Relaxed structures from a DFT study of these cases:
- a Ga vacancy with added 3 H near the interface of Al2SiO5 on GaN(0001)
- a Ga vacancy near the interface of Al2SiO5 on GaN(0001)

They can include metastable forms and reference structures, such as a clean host or a free molecule. Learned potentials proposed many of the starting structures, and made any amorphous part.

A periodic cell (Al30Ga74H7N75O76Si15, charge +3, net moment 1 μB), relaxed in r2SCAN:
277
Lattice="11.4785 0 0 -0.4415 11.47 0 0.5053 -0.5656 23.5528" pbc="T T T"
N 8.136 5.502 0.027
N 3.624 0.904 0.068
N 0.507 1.644 0.094
N 2.719 3.933 0.085
N 10.329 7.814 0.06
N 1.035 10.106 0.072
N 9.428 10.849 0.092
Ga 8.507 0.691 0.529
Ga 5.428 1.446 0.518
N 4.989 6.26 0.464
Ga 3.593 7.559 0.52
Ga 7.61 3.704 0.576
Ga 4.525 4.394 0.556
Ga 1.455 5.278 0.643
Ga 9.923 5.983 0.628
Ga 6.823 6.825 0.554
Ga 5.91 9.805 0.6
Ga 2.277 2.167 0.725
Ga 10.745 2.982 0.699
Ga 0.611 8.31 0.696
Ga 8.981 9.058 0.726
Ga 2.84 10.555 0.656
Ga -0.292 11.357 0.752
Ga 4.996 6.265 2.439
N 8.503 0.66 2.506
N 5.431 1.413 2.504
N 7.628 3.709 2.534
N 10.725 2.962 2.632
N 4.528 4.403 2.579
N 1.462 5.279 2.599
N 9.87 6.012 2.581
N 6.837 6.803 2.581
N 3.597 7.588 2.58
N 0.579 8.311 2.629
N 5.879 9.849 2.562
N 2.782 10.604 2.608
N 2.317 2.172 2.651
N 8.973 9.079 2.65
N -0.32 11.353 2.672
Ga 6.748 0.162 3.2
Ga 3.674 0.912 3.236
Ga 8.945 2.435 3.203
Ga 5.87 3.19 3.202
Ga 2.77 3.976 3.233
Ga 11.181 4.748 3.248
Ga 8.096 5.486 3.199
Ga 7.19 8.575 3.243
Ga 4.107 9.331 3.232
Ga 0.556 1.672 3.287
Ga 1.899 7.044 3.284
Ga 10.29 7.796 3.264
Ga 1.025 10.091 3.284
Ga 9.377 10.869 3.263
H 4.784 6.347 4.408
N 8.091 5.468 5.149
N 6.739 0.167 5.167
N 3.649 0.923 5.206
N 0.552 1.668 5.234
N 8.954 2.418 5.165
N 5.856 3.201 5.167
N 2.754 3.978 5.196
N 11.177 4.738 5.197
N 1.872 7.057 5.238
N 10.265 7.81 5.223
N 7.154 8.583 5.209
N 4.081 9.356 5.202
N 0.996 10.1 5.239
N 9.371 10.857 5.22
N 4.929 6.292 5.409
Ga 8.493 0.655 5.85
Ga 5.414 1.423 5.829
Ga 2.315 2.194 5.841
Ga 10.71 2.956 5.819
Ga 7.63 3.686 5.789
Ga 4.518 4.439 5.81
Ga 1.452 5.265 5.846
Ga 9.849 6.01 5.809
Ga 6.788 6.769 5.753
Ga 5.835 9.871 5.843
Ga 11.577 -0.112 5.871
Ga 3.596 7.625 5.895
Ga 0.543 8.328 5.886
Ga 8.921 9.074 5.86
Ga 2.753 10.622 5.873
N 6.877 6.405 7.614
N 7.649 3.573 7.745
N 11.558 -0.109 7.846
N 8.489 0.623 7.828
N 5.375 1.453 7.797
N 2.295 2.211 7.814
N 10.721 2.96 7.783
N 4.498 4.404 7.759
N 1.469 5.287 7.806
N 9.902 6 7.759
N 3.55 7.686 7.822
N 8.891 9.066 7.827
N 5.775 9.977 7.798
N 0.54 8.344 7.857
N 2.714 10.636 7.854
H 4.785 5.329 8.072
H 4.358 7.151 8.167
Ga 8.21 5.307 8.331
Ga 3.615 0.943 8.444
Ga 0.53 1.677 8.438
Ga 8.991 2.384 8.416
Ga 5.863 3.209 8.393
Ga 2.734 3.99 8.442
Ga 11.2 4.734 8.409
Ga 10.241 7.8 8.436
Ga 6.697 0.226 8.471
Ga 1.86 7.063 8.487
Ga 4.064 9.413 8.516
Ga 0.963 10.127 8.531
Ga 9.366 10.837 8.498
N 6.284 7.12 8.587
Ga 7.107 8.839 8.56
N 8.093 5.482 10.24
N 5.794 3.267 10.34
N 3.593 0.946 10.413
N 0.485 1.703 10.413
N 8.954 2.469 10.388
N 2.721 4.012 10.398
N 11.174 4.767 10.374
N 1.912 7.076 10.441
N 10.291 7.813 10.387
N 6.664 0.192 10.482
N 7.171 8.727 10.492
N 4.062 9.327 10.481
N 9.318 10.875 10.481
Ga 6.704 6.815 10.572
N 0.935 10.172 10.569
Ga 7.59 3.751 10.834
O 4.858 6.248 10.806
Ga 2.246 2.22 10.948
Ga 9.808 6.038 10.892
Ga 8.447 0.713 11.024
Ga 5.337 1.48 10.987
Ga 10.695 3.02 11.032
Ga 1.435 5.307 11.018
Ga 11.465 -0.028 11.143
Ga 4.465 4.457 11.078
Ga 0.557 8.328 11.054
Ga 2.749 10.639 11.138
Ga 3.603 7.601 11.215
Ga 8.937 9.053 11.151
Ga 5.796 9.864 11.154
O 6.949 6.65 12.585
H 9.174 8.772 12.627
O 7.428 3.823 12.696
O 9.679 5.674 12.74
O 2.148 2.127 12.825
O 8.225 1.125 12.877
O 5.356 1.782 12.864
O 11.071 3.255 12.949
O 4.065 4.147 12.897
O 1.227 5.561 12.913
O 1.009 8.176 12.883
O 3.244 10.677 12.891
O 10.974 0.518 12.988
O 5.723 9.368 13.004
O 3.769 7.327 13.121
Al 7.965 5.391 13.332
Al 6.986 2.273 13.425
Al 11.141 4.956 13.467
Al 0.54 1.87 13.622
Al 3.782 2.256 13.651
Al 5.693 7.312 13.675
Al 2.168 6.802 13.891
Al 9.424 0.387 13.992
O 8.119 10.273 14.036
O 1.058 10.367 14.247
Si 0.447 8.854 14.282
Si 6.537 9.844 14.328
Si 4.259 4.793 14.4
Si 2.66 10.863 14.368
O 10.368 8.63 14.534
O 5.504 5.766 14.559
O 3.28 0.974 14.774
O 6.925 8.286 14.817
O 8.364 5.096 14.981
Al 8.738 8.868 15.009
O 7.126 2.407 15.094
O 4.17 3.301 15.123
O 2.942 5.545 15.053
O 11.074 5.3 15.224
O 1.139 7.645 15.216
O 0.543 1.781 15.341
O 5.924 10.837 15.39
O 9.524 0.762 15.637
O 3.22 10.043 15.639
Si 9.589 4.902 15.945
Al 0.885 0.578 16.536
Si 6.537 2.476 16.539
O 9.897 3.39 16.502
Al 3.428 2.301 16.634
Al 11.538 6.763 16.56
O 8.771 9.323 16.619
O 1.851 3.45 16.654
O 0.297 10.344 16.661
O 5.187 1.555 16.764
Al 2.782 4.995 16.903
O 9.685 6.215 16.946
Al 6.16 -0.074 17.03
Al 11.661 3.126 17.09
O 2.544 0.76 17.245
Al 9.368 1.434 17.2
O 6.577 3.887 17.239
Al 2.863 10.575 17.262
O 1.496 6.125 17.384
O 7.46 1.358 17.502
O 3.91 6.559 17.476
O 6.798 6.816 17.674
O 11.259 1.378 17.789
O 3.908 3.778 17.75
O 11.251 8.005 17.767
Si 0.4 9.434 17.986
O 6.693 10.119 18.047
O 2.081 9.129 18.081
Si 8.299 9.697 18.077
O 4.381 10.814 18.12
Al 8.488 6.708 18.279
Si 5.327 6.86 18.277
Al 2.441 7.337 18.347
O 9.386 -0.255 18.438
Al 5.442 3.983 18.556
O 11.299 4.052 18.571
O 9.168 2.491 18.934
O 8.532 8.37 18.977
O 4.865 8.182 19.099
O 8.864 5.214 19.208
Al 5.364 9.838 19.198
O 11.418 10.335 19.219
Al 10.857 0.247 19.263
Si 9.891 3.991 19.335
O 5.348 5.572 19.357
Al 7.573 1.834 19.47
O 6.181 2.867 19.672
O 2.239 6.938 19.978
O 7.213 0.317 20.258
O 10.736 0.957 20.924
O 10.356 3.696 20.956
O 5.439 9.95 20.997
Al 5.642 5.967 21.071
O 7.89 2.449 21.245
O 1.488 2.545 21.323
O 2.423 4.697 21.291
O 9.459 7.202 21.305
O 6.4 7.508 21.262
O 8.105 9.82 21.328
O 1.811 -0.381 21.363
O 0.433 6.022 21.447
O 0.289 8.625 21.448
O 2.975 9.026 21.38
O 4.654 2.481 21.454
Si 6.248 2.977 21.533
Si 2.432 6.334 21.459
Si 6.825 10.764 21.504
Al 9.578 2.196 21.647
Al 0.567 4.196 21.585
O 6.389 4.577 21.646
O 4.112 6.665 21.595
Al 8.012 8.103 21.629
Al 4.629 8.453 21.656
Al 0.892 0.98 21.789
Al 3.119 3.157 21.788
Si 1.563 9.577 21.848
Si 10.948 7.282 21.855
H 4.069 0.346 22.6
H 8.631 4.954 22.557
H 9.938 10.214 22.625
N 7.226 -0.388 23.272
N 6.383 2.632 23.399
N 2.329 6.505 23.37
N 9.52 1.918 23.484
N 11.719 4.14 23.496
N 7.794 8.029 23.546
N 4.674 8.748 23.539

A periodic cell (Al30Ga74H7N75O76Si15, charge +4), relaxed in r2SCAN:
277
Lattice="11.4785 0 0 -0.4415 11.47 0 0.5053 -0.5656 23.5528" pbc="T T T"
N 10.386 7.822 0.008
N 3.621 0.938 0.114
N 0.507 1.722 0.103
N 2.729 3.983 0.065
N 7.294 8.657 0.068
N 4.133 9.38 0.082
N 1.047 10.162 0.059
N 9.448 10.888 0.086
Ga 8.512 0.706 0.543
Ga 5.435 1.454 0.538
Ga 4.542 4.464 0.547
N 5.095 6.331 0.472
Ga 7.581 3.759 0.563
Ga 1.456 5.311 0.625
Ga 9.87 6.044 0.639
Ga 3.64 7.584 0.588
Ga 5.935 9.81 0.632
Ga 2.289 2.231 0.74
Ga 10.713 3.017 0.729
Ga 0.657 8.341 0.667
Ga 8.99 9.071 0.674
Ga 2.814 10.625 0.739
Ga -0.288 11.415 0.746
Ga 5.156 6.337 2.423
N 8.507 0.689 2.513
N 5.439 1.449 2.52
N 7.631 3.748 2.518
N 4.549 4.479 2.559
N 1.466 5.317 2.584
N 9.867 6.053 2.575
N 3.644 7.595 2.591
N 0.61 8.339 2.607
N 9.015 9.116 2.625
N 5.876 9.899 2.588
N 2.329 2.225 2.665
N 10.72 2.998 2.651
N 2.782 10.64 2.664
N -0.302 11.399 2.667
Ga 6.751 0.202 3.221
Ga 8.94 2.464 3.208
Ga 5.864 3.242 3.193
Ga 2.799 4.035 3.226
Ga 11.191 4.788 3.247
Ga 8.128 5.491 3.228
N 6.773 6.813 3.197
Ga 7.227 8.654 3.228
Ga 3.68 0.957 3.258
Ga 0.569 1.715 3.295
Ga 1.932 7.073 3.281
Ga 10.309 7.834 3.257
Ga 4.119 9.35 3.252
Ga 1.022 10.121 3.296
Ga 9.396 10.9 3.256
H 4.678 6.293 4.461
N 6.739 0.213 5.186
N 3.65 0.954 5.225
N 0.56 1.7 5.243
N 8.961 2.43 5.17
N 5.858 3.235 5.17
N 2.766 4.008 5.2
N 11.199 4.766 5.2
N 8.162 5.431 5.198
N 1.881 7.089 5.243
N 10.277 7.834 5.224
N 7.19 8.699 5.239
N 4.083 9.38 5.226
N 9.394 10.893 5.22
N 0.996 10.125 5.251
Ga 6.791 6.81 5.379
N 4.898 6.302 5.452
Ga 8.503 0.671 5.85
Ga 5.413 1.459 5.834
Ga 2.317 2.227 5.844
Ga 10.712 2.985 5.816
Ga 7.638 3.689 5.797
Ga 4.521 4.456 5.837
Ga 1.466 5.294 5.846
Ga 9.872 6.033 5.822
Ga 5.839 9.913 5.844
Ga 11.586 -0.078 5.877
Ga 3.602 7.651 5.917
Ga 0.548 8.352 5.89
Ga 8.945 9.114 5.863
Ga 2.753 10.648 5.876
N 6.94 6.497 7.536
N 8.487 0.633 7.838
N 5.36 1.471 7.809
N 2.289 2.232 7.825
N 10.712 2.982 7.789
N 7.629 3.567 7.762
N 4.493 4.413 7.79
N 1.463 5.31 7.816
N 9.89 6.028 7.782
N 8.909 9.097 7.84
N 5.746 10.016 7.811
N 11.561 -0.085 7.859
N 3.54 7.709 7.856
N 0.532 8.366 7.87
N 2.702 10.654 7.865
H 4.751 5.34 8.111
H 4.278 7.103 8.204
Ga 8.218 5.277 8.316
Ga 0.526 1.699 8.445
Ga 8.99 2.389 8.425
Ga 5.848 3.211 8.418
Ga 11.195 4.75 8.418
Ga 6.69 0.262 8.476
Ga 3.603 0.958 8.455
Ga 2.718 4.004 8.454
Ga 1.837 7.085 8.505
N 6.399 7.111 8.475
Ga 10.242 7.824 8.46
Ga 7.116 8.937 8.51
Ga 4.044 9.443 8.534
Ga 0.958 10.146 8.548
Ga 9.377 10.865 8.509
N 8.08 5.481 10.229
N 3.585 0.954 10.431
N 0.479 1.707 10.425
N 8.951 2.469 10.401
N 5.787 3.269 10.361
N 2.712 4.022 10.411
N 11.166 4.771 10.386
N 10.291 7.82 10.42
N 7.148 8.693 10.421
N 6.664 0.195 10.491
N 1.904 7.087 10.461
N 4.046 9.342 10.5
N 9.309 10.869 10.501
Ga 6.718 6.802 10.616
N 0.932 10.179 10.596
O 4.863 6.267 10.722
Ga 7.585 3.745 10.843
Ga 9.801 6.039 10.899
Ga 8.446 0.714 11.04
Ga 5.33 1.48 11.001
Ga 2.238 2.228 10.963
Ga 10.691 3.02 11.041
Ga 1.425 5.316 11.028
Ga 4.458 4.469 11.075
Ga 0.559 8.34 11.092
Ga 8.915 9.045 11.137
Ga 5.792 9.863 11.128
Ga 11.459 -0.025 11.158
Ga 3.6 7.609 11.218
Ga 2.741 10.654 11.174
O 6.922 6.619 12.588
H 8.983 8.717 12.623
O 7.427 3.802 12.707
O 9.662 5.662 12.748
O 2.142 2.126 12.844
O 8.224 1.098 12.899
O 5.348 1.775 12.879
O 4.065 4.165 12.893
O 1.206 5.574 12.919
O 1.036 8.2 12.93
O 3.227 10.706 12.937
O 10.973 0.504 13.01
O 11.065 3.241 12.96
O 5.751 9.362 12.967
O 3.775 7.31 13.12
Al 7.955 5.367 13.344
Al 6.983 2.251 13.439
Al 11.132 4.942 13.468
Al 0.534 1.86 13.643
Al 3.778 2.259 13.656
Al 5.679 7.294 13.692
Al 2.149 6.806 13.902
Al 9.427 0.366 14.016
O 8.127 10.254 14.097
Si 0.437 8.861 14.33
Si 6.535 9.83 14.31
O 1.058 10.376 14.328
Si 4.246 4.794 14.405
Si 2.658 10.881 14.422
O 10.346 8.66 14.502
O 5.494 5.761 14.584
O 3.257 1.006 14.821
O 6.905 8.274 14.815
O 8.353 5.062 14.991
Al 8.728 8.837 15.046
O 7.125 2.368 15.11
O 4.164 3.302 15.119
O 2.92 5.538 15.055
O 11.073 5.23 15.233
O 1.096 7.621 15.256
O 0.501 1.737 15.366
O 5.893 10.822 15.354
O 9.507 0.689 15.679
O 3.236 10.067 15.687
Si 9.589 4.843 15.934
Al 0.811 0.493 16.539
Si 6.491 2.422 16.537
O 9.858 3.325 16.506
Al 3.376 2.238 16.591
O 1.816 3.417 16.639
Al 11.534 6.718 16.61
O 5.141 1.5 16.743
O 8.801 9.051 16.724
O 0.162 10.265 16.683
Al 2.761 4.954 16.9
O 9.697 6.151 16.945
Al 6.121 -0.13 17.003
Al 11.644 3.06 17.1
Al 9.325 1.477 17.185
O 2.476 0.695 17.254
O 6.55 3.822 17.254
Al 2.869 10.554 17.325
O 1.488 6.076 17.436
O 3.891 6.561 17.446
O 7.412 1.288 17.5
O 6.803 6.773 17.52
O 3.872 3.733 17.728
O 11.203 1.326 17.806
O 11.235 7.933 17.85
Si 0.363 9.383 18.015
O 6.689 10.05 17.962
O 2.05 9.102 18.072
Si 8.269 9.635 18.09
Al 8.43 6.605 18.186
Si 5.348 6.847 18.173
O 4.392 10.789 18.176
Al 2.443 7.316 18.359
O 9.361 -0.371 18.499
Al 5.393 3.923 18.552
O 11.221 3.977 18.584
O 9.068 2.43 18.939
O 5.017 8.164 19.03
O 8.383 8.278 19.092
O 8.768 5.148 19.157
Al 5.44 9.841 19.239
Al 10.831 0.2 19.287
Si 9.796 3.93 19.315
O 5.384 5.559 19.253
O 11.392 10.284 19.252
Al 7.458 1.709 19.454
O 6.073 2.765 19.669
O 2.345 7.043 20.031
O 7.035 0.128 20.186
O 10.697 1.007 20.911
O 10.199 3.696 20.972
Al 5.643 5.933 20.951
Al 8.279 8.101 20.966
O 5.669 9.623 21.045
O 2.981 4.763 21.132
O 9.711 7.166 21.14
O 7.765 2.268 21.233
O 1.437 2.728 21.346
O 6.995 6.939 21.325
O 3.006 9.387 21.285
O 8.252 9.84 21.262
O 1.659 -0.283 21.359
O 0.596 5.925 21.423
Si 2.63 6.299 21.431
O 0.45 8.584 21.419
O 4.577 2.196 21.499
Si 6.113 2.834 21.546
Si 6.899 10.667 21.521
Al 9.471 2.153 21.649
O 6.039 4.437 21.635
O 4.292 6.9 21.564
Al 0.362 4.176 21.656
Al 0.839 1.12 21.805
Al 3.172 3.182 21.768
Si 11.128 7.24 21.82
Al 4.434 8.65 21.821
Si 1.551 9.705 21.84
H 8.848 4.819 22.451
H 4.074 0.403 22.646
H 9.944 10.261 22.619
N 7.249 -0.387 23.245
Ga 7.26 6.352 23.282
N 2.419 6.521 23.317
N 6.359 2.633 23.412
N 8.631 4.966 23.441
N 9.494 1.949 23.486
N 11.671 4.183 23.532

A periodic cell (Al30Ga74H7N75O76Si15, charge +3, net moment 1 μB), relaxed in r2SCAN:
277
Lattice="11.4785 0 0 -0.4415 11.47 0 0.5053 -0.5656 23.5528" pbc="T T T"
N 8.134 5.517 0.033
N 3.626 0.922 0.062
N 0.506 1.662 0.089
N 2.721 3.945 0.081
N 10.329 7.828 0.06
N 1.04 10.123 0.061
N 9.429 10.866 0.089
Ga 8.504 0.704 0.532
Ga 5.429 1.462 0.519
N 4.99 6.279 0.462
Ga 3.598 7.582 0.511
Ga 7.605 3.723 0.589
Ga 4.522 4.413 0.565
Ga 1.457 5.285 0.645
Ga 9.922 5.995 0.632
Ga 6.824 6.84 0.559
Ga 5.915 9.823 0.594
Ga 2.844 10.574 0.648
Ga 2.279 2.182 0.724
Ga 10.742 2.995 0.703
Ga 0.613 8.328 0.687
Ga 8.984 9.074 0.723
Ga -0.288 11.373 0.743
Ga 4.985 6.289 2.44
N 8.505 0.679 2.507
N 5.438 1.43 2.503
N 7.627 3.735 2.546
N 2.323 2.188 2.646
N 10.726 2.975 2.635
N 4.53 4.423 2.58
N 1.464 5.288 2.595
N 9.866 6.026 2.586
N 6.832 6.818 2.584
N 3.594 7.611 2.565
N 0.586 8.328 2.616
N 8.981 9.095 2.645
N 5.889 9.861 2.556
N 2.79 10.621 2.598
N -0.309 11.37 2.66
Ga 6.751 0.174 3.198
Ga 3.68 0.929 3.233
Ga 8.943 2.458 3.206
Ga 5.868 3.209 3.213
Ga 2.777 3.99 3.242
Ga 11.185 4.761 3.247
Ga 8.09 5.511 3.214
Ga 7.201 8.586 3.24
Ga 4.114 9.347 3.219
Ga 9.387 10.89 3.245
Ga 0.565 1.69 3.283
Ga 1.901 7.054 3.268
Ga 10.302 7.81 3.251
Ga 1.035 10.106 3.272
H 4.946 6.243 4.428
N 6.751 0.163 5.165
N 3.66 0.93 5.198
N 0.562 1.687 5.227
N 8.95 2.451 5.169
N 5.865 3.208 5.166
N 2.758 3.985 5.191
N 11.181 4.753 5.195
N 8.088 5.507 5.181
N 1.882 7.054 5.214
N 10.294 7.821 5.206
N 7.193 8.58 5.205
N 4.102 9.353 5.185
N 1.015 10.109 5.226
N 9.391 10.887 5.195
N 4.968 6.274 5.44
Ga 8.505 0.676 5.828
Ga 5.426 1.429 5.825
Ga 2.328 2.204 5.849
Ga 10.715 2.971 5.814
Ga 7.621 3.717 5.799
Ga 1.463 5.267 5.846
Ga 9.865 6.029 5.801
Ga 6.79 6.791 5.802
Ga 3.613 7.607 5.841
Ga 8.969 9.103 5.821
Ga 5.861 9.857 5.826
Ga 11.599 -0.094 5.854
Ga 4.513 4.418 5.897
Ga 0.573 8.334 5.869
Ga 2.777 10.623 5.857
N 11.589 -0.093 7.821
N 8.505 0.668 7.797
N 5.413 1.406 7.786
N 2.3 2.193 7.818
N 10.712 2.978 7.774
N 7.616 3.718 7.766
N 4.503 4.397 7.773
N 1.469 5.281 7.804
N 9.905 6.036 7.755
N 6.924 6.875 7.77
N 3.551 7.661 7.77
N 0.581 8.345 7.838
N 9.003 9.125 7.78
N 5.857 9.849 7.79
N 2.76 10.611 7.834
H 4.243 6.989 8.094
H 5.33 5.69 8.3
Ga 6.733 0.168 8.42
Ga 3.638 0.927 8.426
Ga 0.535 1.691 8.42
Ga 8.961 2.45 8.392
Ga 5.81 3.214 8.385
Ga 2.794 3.998 8.422
Ga 11.206 4.742 8.403
Ga 8.209 5.441 8.361
Ga 10.296 7.828 8.416
Ga 7.261 8.698 8.434
Ga 1.877 7.05 8.478
Ga 4.099 9.359 8.48
Ga 0.99 10.133 8.499
Ga 9.395 10.887 8.467
N 5.979 6.471 8.681
N 8.083 5.503 10.285
N 6.7 0.178 10.393
N 3.606 0.9 10.412
N 0.477 1.684 10.391
N 8.955 2.473 10.365
N 5.793 3.236 10.351
N 2.717 3.984 10.394
N 11.176 4.766 10.368
N 1.94 7.061 10.445
N 10.294 7.802 10.366
N 7.152 8.579 10.356
N 4.089 9.281 10.427
N 0.931 10.151 10.518
N 9.306 10.85 10.453
Ga 6.653 6.747 10.717
Ga 7.583 3.735 10.82
Ga 2.249 2.188 10.914
Ga 9.825 6.035 10.907
Ga 8.453 0.708 10.995
Ga 5.36 1.435 10.959
Ga 10.699 3.009 11.013
Ga 1.449 5.285 11.013
O 4.84 6.207 10.986
Ga 0.564 8.314 11.013
Ga 5.843 9.852 11.011
Ga 11.465 -0.054 11.111
Ga 4.445 4.395 11.107
Ga 8.91 9.016 11.078
Ga 2.758 10.579 11.086
Ga 3.611 7.61 11.272
H 9.001 8.739 12.577
O 7.447 3.776 12.689
O 6.917 6.569 12.701
O 2.142 2.077 12.778
O 9.703 5.643 12.752
O 0.877 8.041 12.836
O 5.764 9.83 12.836
O 3.044 10.2 12.832
O 8.233 1.097 12.856
O 5.352 1.703 12.85
O 11.065 3.223 12.928
O 4.053 4.058 12.925
O 1.264 5.484 12.924
O 10.979 0.485 12.955
O 3.797 7.292 13.221
Al 8.014 5.315 13.346
Al 6.975 2.223 13.409
Al 11.164 4.909 13.482
Al 0.55 1.837 13.582
Al 3.745 2.068 13.649
Al 5.631 7.087 13.836
Al 2.169 6.726 13.922
Al 9.443 0.367 13.97
O 8.12 10.27 14.07
Si 0.315 8.699 14.223
Si 6.479 9.955 14.236
O 0.901 10.201 14.266
Si 2.547 10.593 14.299
Si 4.178 4.633 14.444
O 3.248 0.683 14.579
O 10.249 8.443 14.552
O 5.448 5.564 14.694
O 6.729 8.341 14.698
O 8.376 5.062 15.008
Al 8.625 8.824 14.984
O 7.1 2.42 15.076
O 4.009 3.132 15.132
O 2.9 5.46 15.098
O 11.072 5.271 15.241
O 1.088 7.559 15.175
O 0.645 1.82 15.284
O 5.904 10.892 15.378
O 9.583 0.809 15.597
O 3.133 9.853 15.612
Si 9.605 4.893 15.976
Al 1.002 0.735 16.547
Si 6.599 2.5 16.552
O 9.926 3.403 16.593
Al 11.514 6.797 16.558
O 8.64 9.296 16.589
O 5.228 1.621 16.829
Al 3.485 2.417 16.794
O 0.64 10.498 16.784
O 1.833 3.498 16.865
Al 6.108 -0.054 17.012
Al 2.76 5.066 16.961
O 9.689 6.204 16.981
O 2.66 0.886 17.22
Al 9.403 1.458 17.165
O 6.667 3.921 17.237
Al 2.743 10.562 17.172
Al 11.65 3.226 17.301
O 1.469 6.198 17.43
O 7.52 1.395 17.494
O 3.897 6.597 17.49
O 6.78 6.863 17.636
O 11.18 8.143 17.623
O 3.991 3.9 17.741
O 11.297 1.431 17.813
Si 0.435 9.474 18.027
O 4.305 10.787 18.035
Si 8.254 9.723 18.06
O 6.654 10.181 18.072
O 2.082 9.116 18.185
Al 8.464 6.741 18.282
Si 5.323 6.901 18.277
O 9.401 -0.238 18.372
Al 2.466 7.37 18.4
Al 5.535 4.052 18.55
O 11.268 4.162 18.728
O 9.184 2.529 18.992
O 8.507 8.405 18.969
O 4.842 8.203 19.115
Al 5.285 9.875 19.172
O 11.354 10.33 19.244
Al 10.831 0.266 19.27
O 8.791 5.255 19.252
Si 9.828 4.046 19.43
O 5.389 5.624 19.36
Al 7.584 1.865 19.471
O 6.186 2.892 19.664
O 2.233 6.94 20.013
O 7.255 0.351 20.262
O 10.719 0.979 20.929
O 10.302 3.736 21.037
O 5.431 9.993 20.97
Al 5.648 5.998 21.086
O 1.791 -0.366 21.349
O 7.873 2.479 21.263
O 1.476 2.562 21.312
O 2.426 4.705 21.302
O 9.463 7.229 21.298
O 6.399 7.544 21.264
O 8.107 9.839 21.328
O 4.653 2.483 21.447
O 0.302 8.628 21.444
O 2.985 9.066 21.365
Si 6.24 2.993 21.546
O 0.42 6.025 21.456
Si 2.441 6.337 21.486
Si 6.827 10.784 21.492
Al 0.554 4.21 21.593
O 6.37 4.593 21.648
O 4.117 6.689 21.602
Al 8.015 8.126 21.632
Al 4.634 8.485 21.644
Al 9.554 2.204 21.669
Al 0.88 0.998 21.787
Al 3.117 3.164 21.788
Si 1.567 9.595 21.839
Si 10.949 7.294 21.857
H 4.077 0.367 22.594
H 8.634 4.963 22.564
H 9.934 10.232 22.622
N 7.224 -0.371 23.265
N 6.377 2.652 23.407
N 2.331 6.517 23.371
N 9.512 1.931 23.5
N 11.721 4.153 23.506
N 7.797 8.043 23.545
N 4.678 8.771 23.528
